Computed values

formula, symmetry, system, functional, remark, result
α-Al2O3, -, "chlorine-nitrogen pair (ClO–NO), in its lowest form at each charge", DFT (r2SCAN), not checked against measurements, "relaxation volume ΔV_rel of the +2 charge state, Fermi energy at the valence band edge 14.8 Å3; charge-state +2 relaxation volume, Fermi level pinned to the conduction band edge 30.7 Å3; biaxial strain coefficient of the formation energy ((001) plane, tensile strain positive) in charge state +2, Fermi energy at the valence-band maximum -249 meV/%; dE_f/dε for uniaxial stress ∥ [100] (ε > 0 in tension, q = +2, EF = E_VBM, min. over orientations) -113 meV/%; formation energy change per unit tensile strain under [100] uniaxial stress, highest value over orientations, q = +2, EF at the valence band maximum -57 meV/%"
monoclinic HfO2, P21/c, "carbon-tin pair (CO–SnHf), in its lowest form at each charge", hybrid DFT (HSE06), not checked against measurements, "relaxation volume ΔV_rel of the -2 charge state, Fermi energy at the valence band edge 10.0 Å3; charge-state -2 relaxation volume, Fermi level pinned to the conduction band edge 9.9 Å3; biaxial strain coefficient of the formation energy ((001) plane, tensile strain positive) in charge state -2, Fermi energy at the valence-band maximum -151 meV/%; dE_f/dε (uniaxial stress ∥ [100], tensile ε > 0, q = -2, EF = E_VBM) -143 meV/%"
wurtzite GaN, P63mc, "boron-iron pair (BGa–FeGa), in its lowest form at each charge", hybrid DFT (HSE06), not checked against measurements, "Ω_rel at q = 0 -12.6 Å3; rate of change of formation energy with (001) in-plane biaxial tensile strain at charge 0 230 meV/%; minimum ∂E_form/∂ε over orientations, uniaxial tension along [100] with lateral relaxation, charge state 0 68 meV/%; strain derivative of the defect formation energy for uniaxial stress along [100] (tensile strain positive), charge state 0, maximum over defect orientations 83 meV/%"
α-quartz SiO2, -, "sulfur-zirconium pair (SO–ZrSi), in its lowest form at each charge", DFT (r2SCAN), not checked against measurements, "Ω_rel at q = 0 40.6 Å3; rate of change of formation energy with (001) in-plane biaxial tensile strain at charge 0 -176 meV/%; minimum ∂E_form/∂ε over orientations, uniaxial tension along [100] with lateral relaxation, charge state 0 -120 meV/%; strain derivative of the defect formation energy for uniaxial stress along [100] (tensile strain positive), charge state 0, maximum over defect orientations 15 meV/%"
wurtzite ZnO, -, "aluminum-nitrogen pair (AlZn–NO), in its lowest form at each charge", HSEsol, not checked against measurements, "Ω_rel at q = 0 -3.1 Å3; rate of change of formation energy with (001) in-plane biaxial tensile strain at charge 0 32 meV/%; minimum ∂E_form/∂ε over orientations, uniaxial tension along [100] with lateral relaxation, charge state 0 8 meV/%; strain derivative of the defect formation energy for uniaxial stress along [100] (tensile strain positive), charge state 0, maximum over defect orientations 10 meV/%"
4H-SiC, -, "germanium-oxygen pair (GeSi–OC), in its lowest form at each charge", DD-r2SCAN, not checked against measurements, "Ω_rel at q = 0 5.1 Å3; rate of change of formation energy with (001) in-plane biaxial tensile strain at charge 0 -96 meV/%; minimum ∂E_form/∂ε over orientations, uniaxial tension along [100] with lateral relaxation, charge state 0 -117 meV/%; strain derivative of the defect formation energy for uniaxial stress along [100] (tensile strain positive), charge state 0, maximum over defect orientations 97 meV/%"
β-Ga2O3, C2/m, "indium-oxygen pair (In_Ga–O_i), in its lowest form at each charge", hybrid DFT (HSE06), the pair may not be bound; not checked against measurements, "Ω_rel at q = 0 15.6 Å3; rate of change of formation energy with (001) in-plane biaxial tensile strain at charge 0 -216 meV/%; slope of defect formation energy vs. axial tensile strain, uniaxial stress in the [100] direction, q = 0 -19 meV/%"
c-Si, -, "gold-carbon pair (AuSi–CSi), in its lowest form at each charge", hybrid DFT (HSE06), the spin is unsure, "relaxation volume ΔV_rel of the -1 charge state, Fermi energy at the valence band edge -21.7 Å3; charge-state -1 relaxation volume, Fermi level pinned to the conduction band edge -18.9 Å3; biaxial strain coefficient of the formation energy ((001) plane, tensile strain positive) in charge state -1, Fermi energy at the valence-band maximum 167 meV/%; dE_f/dε for uniaxial stress ∥ [110] (ε > 0 in tension, q = -1, EF = E_VBM, min. over orientations) 36 meV/%; formation energy change per unit tensile strain under [110] uniaxial stress, highest value over orientations, q = -1, EF at the valence band maximum 120 meV/%"